Calculated properties

| Crystal | System | Functional | Remark | Result |
|---|---|---|---|---|
| GaAs (110) surface, otherwise clean | reaction H* + H* → H2(g) (recombinative desorption) at two bonded surface atoms (Ga-H and Bi-H), 1.35 nm² supercell | transition-state theory on RPBE//r²SCAN+rVV10 | r2SCAN+rVV10 missed its lab check on barriers | log10 of the rate constant in s⁻¹ at 400 °C 8.6; log10 of the rate constant in s⁻¹ at 550 °C 9.4; log10 of the rate constant in s⁻¹ at 700 °C 9.9 |
| hydroxylated α-phase Al2O3(0001) at 15.3 bridging OH per nm² | reaction O-H* + (O)2Si(OEt)2* → (O)3Si(OEt)* + EtOH (later ligand exchange; following O-H* + Si(OEt)4 → O-Si(OEt)3* + EtOH and then O-H* + O-Si(OEt)3* → (O)2Si(OEt)2* + EtOH; the grafted Si is bonded to two O of the surface), cell area 1.37 nm² | transition-state theory on rev-vdW-DF2//r²SCAN+rVV10 | r2SCAN+rVV10 missed its lab check on barriers | log₁₀(k/s⁻¹) for barrier crossing at 100 °C -0.5; log₁₀(k/s⁻¹) for barrier crossing at 200 °C 2.4; log₁₀(k/s⁻¹) for barrier crossing at 300 °C 4.3; log₁₀(k/s⁻¹) for barrier crossing at 400 °C 5.6 |
| hydroxylated In2O3 (bixbyite) (111), 3.4 bridging OH/nm^2 | reaction O-H* + InBr3 → O-InBr2* + HBr (first ligand exchange), 1.78 nm² supercell | transition-state theory on RPBE//r²SCAN+rVV10 | r2SCAN+rVV10 missed its lab check on barriers; the saddle may be that of another motion | common logarithm of the rate constant in s⁻¹ for the adsorbed reactant to cross the barrier at 100 °C -3.0; common logarithm of the rate constant in s⁻¹ for the adsorbed reactant to cross the barrier at 200 °C 0.7; common logarithm of the rate constant in s⁻¹ for the adsorbed reactant to cross the barrier at 300 °C 3.0; common logarithm of the rate constant in s⁻¹ for the adsorbed reactant to cross the barrier at 400 °C 4.7 |
| (0001)-oriented beta-Si3N4 with surface concentrations of 6.0 NH2/nm2 and 6.0 NH/nm2 | reaction NH2* + aniline → NHPh* + NH3 (surface group's replacement), cell area 1.50 nm² | transition-state theory on HSE06-D3(BJ)//r²SCAN+rVV10 with a ωB97M-V cluster correction | not checked against measurements | lg(k/s⁻¹) for passage over the barrier from the adsorbed state at 100 °C -17.1; lg(k/s⁻¹) for passage over the barrier from the adsorbed state at 200 °C -10.9; lg(k/s⁻¹) for passage over the barrier from the adsorbed state at 300 °C -6.8; lg(k/s⁻¹) for passage over the barrier from the adsorbed state at 400 °C -4.0 |
| α-cristobalite SiO2(101) with a single-silanol density of 4.9 nm⁻² | reaction O-InMe2* + MeOH → O-InMe(OMe)* + CH4 (co-reactant's ligand exchange; following O-H* + InMe3 → O-InMe2* + CH4; the grafted In is bonded to one O and one OH of the surface), cell area 1.63 nm² | transition-state theory on HSE06-D3(BJ)//r²SCAN+rVV10 with a CCSD(T) cluster correction | r2SCAN+rVV10 missed its lab check on barriers | lg(k/s⁻¹) for passage over the barrier from the adsorbed state at 100 °C -4.2; lg(k/s⁻¹) for passage over the barrier from the adsorbed state at 200 °C -0.7; lg(k/s⁻¹) for passage over the barrier from the adsorbed state at 300 °C 1.5; lg(k/s⁻¹) for passage over the barrier from the adsorbed state at 400 °C 3.1 |
| Ge(100)-(2×1), with one H on each dimer atom | reaction Ge-H* + SiH3(NiPr2) → Ge-NiPr2* + SiH4 (ligand's swap with surface hydrogen), 1.28 nm² cell | transition-state theory on r²SCAN+rVV10 | not checked against measurements | common logarithm of the rate constant in s⁻¹ for the adsorbed reactant to cross the barrier at 100 °C -10.6; common logarithm of the rate constant in s⁻¹ for the adsorbed reactant to cross the barrier at 200 °C -5.8; common logarithm of the rate constant in s⁻¹ for the adsorbed reactant to cross the barrier at 300 °C -2.7; common logarithm of the rate constant in s⁻¹ for the adsorbed reactant to cross the barrier at 400 °C -0.5 |
| hydroxylated monoclinic HfO2(-111), with 2.3 terminal OH and 2.3 bridging OH per nm² | reaction O-H* + O-Zr(NMe2)3* → (O)2Zr(NMe2)2* + HNMe2 (later ligand exchange; following O-H* + Zr(NMe2)4 → O-Zr(NMe2)3* + HNMe2; the grafted Zr is bonded to two O of the surface), 1.31 nm² cell | transition-state theory on rev-vdW-DF2//r²SCAN+rVV10 | r2SCAN+rVV10 missed its lab check on barriers; the products lie above the transition state | log10 of the rate constant in s⁻¹ at 100 °C -2.4; log10 of the rate constant in s⁻¹ at 200 °C 0.7; log10 of the rate constant in s⁻¹ at 300 °C 2.7; log10 of the rate constant in s⁻¹ at 400 °C 4.1 |
| Br-terminated Si(100)-(2×1) (one Br per dimer atom) | etch step (*Si)2(*SiBr)SiBr + H2O(g) + H2O(g) → (*Si)2(*SiBr)Si(OH) + HBr(g) + H2O(g) (H2O replacing Br, with a second H2O as the proton's relay), cell area 1.18 nm² | transition-state theory on HSE06-D3(BJ)//r²SCAN+rVV10 with a CCSD(T) cluster correction | r2SCAN+rVV10 missed its lab check on barriers | log10 of the rate constant in s⁻¹ for passage from the adsorbed state through the TS at 25 °C -4.5; log10 of the rate constant in s⁻¹ for passage from the adsorbed state through the TS at 250 °C 0.7; log10 of the rate constant in s⁻¹ for passage from the adsorbed state through the TS at 600 °C 3.3 |
| clean Ge(001)-2×1 | reaction In (second layer) + Ge (top layer) → In (top layer) + Ge (second layer) (direct exchange between the top two layers; the two bonded atoms swap places directly, with no adatom or vacancy to help), 2.56 nm² cell | transition-state theory on r²SCAN+rVV10 | not checked against measurements; the reference surface relaxed to a lower form | log10 of the rate constant in s⁻¹ at 300 °C 5.7; log10 of the rate constant in s⁻¹ at 400 °C 6.8; log10 of the rate constant in s⁻¹ at 500 °C 7.6 |
| clean InSb(110) | reaction Zn(C2H5)2(g) → ZnC2H5* + C2H5* (dissociative adsorption; ZnC2H5 goes to the Sb atom and C2H5 to the In atom) at two bonded surface atoms (bare In and bare Sb), 1.80 nm² cell | transition-state theory on ωB97M-V//r²SCAN+rVV10 | r2SCAN+rVV10 missed its lab check on barriers | common logarithm of the rate constant in s⁻¹ for the adsorbed reactant to cross the barrier at 300 °C 7.2; common logarithm of the rate constant in s⁻¹ for the adsorbed reactant to cross the barrier at 400 °C 8.0; common logarithm of the rate constant in s⁻¹ for the adsorbed reactant to cross the barrier at 500 °C 8.5 |
| W(110) at a terrace loading of 0.9 F/nm² | etch step *WOF2 + *F → WOF3(g) (the W is an adatom, and takes F from the terrace), 1.13 nm² supercell | transition-state theory on rev-vdW-DF2//r²SCAN+rVV10 | not checked against measurements; the products lie above the transition state; the saddle may be that of another motion | log10 of the rate constant for crossing the barrier (in s⁻¹) at 25 °C 2.7; log10 of the rate constant for crossing the barrier (in s⁻¹) at 250 °C 7.4; log10 of the rate constant for crossing the barrier (in s⁻¹) at 600 °C 9.9 |
| Ta(110) at a terrace loading of 0.8 F/nm² | etch step *TaOF + *F → TaOF2(g) (the Ta is an adatom, and takes F from the terrace), 1.23 nm² supercell | transition-state theory on RPBE//r²SCAN+rVV10 | not checked against measurements; a higher saddle may lie on the way; its electronic state is in doubt; the products lie above the transition state | log10 of the rate constant for crossing the barrier (in s⁻¹) at 25 °C 0.4; log10 of the rate constant for crossing the barrier (in s⁻¹) at 250 °C 5.7; log10 of the rate constant for crossing the barrier (in s⁻¹) at 600 °C 8.5 |